compound & system & functional & remark & result \\
\hline
a free-standing (100) film of 6 cation layers cut from antipolar orthorhombic (Pbca) ZrO2 & indexed on a 10.1 × 5.3 × 5.1 Å cell, with 2 × (O replaced by NH) on each face per 27 Å² cell & r2SCAN+rVV10 & not checked against measurements & mean cation Bader charge in cation layer 1 (counted from the surface, mean of both faces) 2.52 e; mean cation Bader charge in cation layer 2 (counted from the surface, mean of both faces) 2.63 e; mean cation Bader charge in cation layer 3 (counted from the surface, mean of both faces) 2.68 e \\
Pca2_1 Hf$_{0.5}$Zr$_{0.5}$O$_2$ (001) slab in vacuum (6 cation layers) & slab with 1 H$_2$O taken up per side in a 26 Å² cell, c as the polar axis, Hf planes alternating with Zr planes, positive/negative faces defined as cut & r2SCAN+rVV10 & not checked against measurements; the film left that phase as it relaxed, and what it became depends on the search & mean cation Bader charge in cation layer 1 (counted from the polarization's positive face) 2.64 e; mean cation Bader charge in cation layer 2 (counted from the polarization's positive face) 2.66 e; mean cation Bader charge in cation layer 3 (counted from the polarization's positive face) 2.66 e; mean cation Bader charge in cation layer 4 (counted from the polarization's positive face) 2.66 e; mean cation Bader charge in cation layer 5 (counted from the polarization's positive face) 2.66 e; mean cation Bader charge in cation layer 6 (counted from the polarization's positive face) 2.64 e \\
Pca2_1 HfO$_2$ (001) slab in vacuum (6 cation layers) & clean slab at +3% equibiaxial strain, polar axis along [001], surfaces named for the initial (as-cut) polarization direction & r2SCAN+rVV10 & not checked against measurements; the film left that phase as it relaxed, and what it became depends on the search & mean cation Bader charge in cation layer 1 (counted from the polarization's positive face) 2.57 e; mean cation Bader charge in cation layer 2 (counted from the polarization's positive face) 2.64 e; mean cation Bader charge in cation layer 3 (counted from the polarization's positive face) 2.65 e; mean cation Bader charge in cation layer 4 (counted from the polarization's positive face) 2.65 e; mean cation Bader charge in cation layer 5 (counted from the polarization's positive face) 2.64 e; mean cation Bader charge in cation layer 6 (counted from the polarization's positive face) 2.57 e \\